zinc-blende GaAs [F-43m], point defect Cr$_{\mathrm{Ga}}$, defect charge -1, spin moment 4 μ$_B$, concentration 1·10²⁰ cm⁻³, neglecting scattering by free electrons and holes
functional: r²SCAN + T-matrix and Boltzmann transport
remark: this method missed its lab check on dopants that give free carriers; the defect's scattering is probably a little low; leaves out scattering by the defect's spin or reorientation; rough, as its electronic state depends on the k-points; sensitive to a small gap between the defect's levels
lattice thermal conductivity (LTC) at T = 200 K: 20.8 W m-1 K-1
lattice thermal conductivity (LTC) at T = 400 K: 13.0 W m-1 K-1
lattice thermal conductivity (LTC) at T = 600 K: 9.47 W m-1 K-1

diamond-cubic Ge [Fd-3m], interstitial O next to interstitial O, at the measured lattice, charge 0, Cs symmetry, local vibrational mode: the 3rd highest of 4, shared by the defect's O and O
functional: DFT-PBEsol
harmonic mode frequency ω (64-site supercell, Brillouin zone sampled at one point): 529 cm-1

the aqueous cleavage of the Si-O bond of Si(OCH2CH3)3-OCH2CH3 by water, 3 further explicit waters, in pure water, associative path
functional: PBE0-D3(BJ)/SMD//B3LYP-D4
remark: this method missed its lab check; the change with temperature is unreliable
base-10 logarithm of the per-bond Eyring rate (s⁻¹) in neat water at 80 °C: -3.4
base-10 logarithm of the per-bond Eyring rate (s⁻¹) in neat water at 160 °C: -2.3

(10-11) NbSi$_2$ surface [P6$_4$22], outer planes as cut: NbSi/Nb/NbSi/Si at depths of 0.0/0.6/1.2/1.7 Å
functional: rev-vdW-DF2
remark: not checked against measurements
surface energy (at mid-range chemical potentials): 2.79 J m⁻²
surface energy (Si-poor limit): 2.64 J m⁻²
surface energy (Si-rich limit): 2.95 J m⁻²

gas-phase oxidative addition CoCp(CO) + SiH2Cl2 → CoH(SiHCl2)Cp(CO)
functional: PW6B95-D3(BJ)//ωB97X-D3(BJ)
remark: the same calculation in ωB97M-V missed its lab check on transition metals' reaction enthalpies
ΔH of reaction at 298 K: -82.7 kJ mol⁻¹

tetragonal perovskite BaTiO$_3$, point defect Rh$_{\mathrm{Ti}}$
functional: DD-RSH-CAM
remark: the perfect host is probably unstable at 0 K
emission FWHM at room temperature for hole capture in charge state -2: 0.76 eV

the reaction IrF* → Ir* + F* on Ir(211) precovered with 16.4 B per nm², 1.09 nm² cell
functional: RPBE//rev-vdW-DF2
remark: the saddle has no imaginary mode on a rigid slab; the surface itself rearranges
intrinsic activation energy of the surface step, from the adsorbed reactant: 0.74 eV
transition-state destabilization relative to the clean surface, both energies referenced to the gas (positive = less stable): -0.77 eV

pristine C54-TiSi$_2$(001), tetrakis(dimethylamido)hafnium adsorbed on a full inhibitor layer of trimethoxy(propyl)silane (bound by Si(nPr)(OMe)3 → SiC5H13O2* + CH3O*; 1.3 per nm²), simulation cell cross-section 1.57 nm²
functional: r²SCAN+rVV10
remark: the slab has a lower form
d$_{min}$(H_molecule–O_inhibitor): 2.39 angstrom
Hf height of the precursor above the pristine layer's top heavy atom: 2.0 angstrom

4H-SiC(000-1) with hydrogen surface termination, reaction SiH3(g) + H* → SiH4(g) (abstraction by a radical) at a surface C atom, slab area 0.98 nm² per cell
functional: HSE06-D3(BJ)//r²SCAN+rVV10
remark: its k-points omit Γ, so the gap may be too wide
energy of the slab's lowest unoccupied state relative to the vacuum level after reaction and removal of any gas-phase product: -2.70 eV

gas-phase dissociative electron attachment e⁻ + HfPh(OMe)3 → Hf(OMe)3 + Ph⁻
functional: B2GP-PLYP-D3(BJ)//ωB97X-D3(BJ)
remark: not checked against measurements
thermodynamic threshold (T = 0 K): 2.90 eV

LaNi$_4$Si [Cmmm], r²SCAN geometry, c < a < b setting
functional: r²SCAN + spin-orbit coupling + Boltzmann transport with a constant relaxation time
remark: the same calculation in r2SCAN missed its lab check on Hall coefficients for a constant mean free path
low-field Hall coefficient R$_0$ for H ∥ a at T = 295 K: -0.041 ×10⁻¹⁰ m³/C
ordinary R$_H$ at 295 K (H ∥ b, low-field limit, negative if electron-like): 0.752 ×10⁻¹⁰ m³/C
weak-field ordinary Hall constant at 295 K for a c-axis field (positive if hole-like): -2.60 ×10⁻¹⁰ m³/C
ordinary Hall effect (OHE) coefficient averaged over orientations at 295 K (weak field, negative for electrons): -0.631 ×10⁻¹⁰ m³/C

hydroxylated m-ZrO$_2$(-111) slab carrying 4.5 bridging OH per nm², reaction O-H* + HfCp2Me2 → O-Hf(C5H5)Me2* + CpH (HfCp2Me2 = bis(cyclopentadienyl)dimethylhafnium), simulation cell cross-section 1.33 nm²
functional: r²SCAN+rVV10
product-state length of the newly formed Hf–O bond: 2.03 angstrom

Ti(CH$_3$)(a) → Ti(a) + CH$_3$(a) on the TiN(100) surface terminated by both N and Ti
functional: optB88-vdW//rev-vdW-DF2
remark: this method puts whole depositions too far uphill
reaction energy for separately adsorbed reactants and products: 0.88 eV

adsorbed CHNH on silicon-terminated MoSi$_2$(10-11) (hexagonal polymorph)
functional: rev-vdW-DF2
shortest C–Si bond length between adsorbate and surface: 1.89 angstrom
shortest C–Mo bond length between adsorbate and surface: 2.36 angstrom
shortest N–Si bond length between adsorbate and surface: 1.87 angstrom
shortest N–Mo bond length between adsorbate and surface: 2.31 angstrom
C-H bond length of the adsorbed species: 1.10 angstrom
C-N bond length of the adsorbed species: 1.49 angstrom

a-InGaZnO (In:Ga:Zn = 2:3:1), Zn atom (bonded to 6 O; 3.32 Å from the defect) at interstitial H (charge -1; as H on metal; nearest metals Zn at 1.6 Å, Ga at 2.6 Å, Ga at 2.7 Å, Ga at 3.1 Å and Ga at 3.1 Å)
functional: DFT-r2SCAN
remark: such values missed their lab check; a learned potential made the glass; usually not the lowest form at this charge
electric quadrupole interaction constant C_Q(⁶⁷Zn): 22.7 MHz
EFG asymmetry parameter η: 0.48

thermal RhSi ALD (first pulse: Rh(C5H5)(CO)2, second pulse: Si$_3$H$_8$, substrate: Si-terminated RhSi(011), prototype: MnP, axes: b < a < c), doses: 10 Pa for 2 s then 100 Pa for 10 s, with 5 s purges
functional: a mean-field microkinetic model on r²SCAN+rVV10//rev-vdW-DF2 (worse than guessing on published processes)
remark: this model missed its lab check; the model has no sink for the precursor's carbon, so any that stays limits growth; no growth of RhSi, with solid SiC favoured; that may be false, as this functional puts deposition too far uphill
net Rh deposition per ALD cycle at 100 °C: 0.00 atoms/nm²
net Si deposition per ALD cycle at 100 °C: 0.00 atoms/nm²
net Rh deposition per ALD cycle at 200 °C: 0.00 atoms/nm²
net Si deposition per ALD cycle at 200 °C: 0.00 atoms/nm²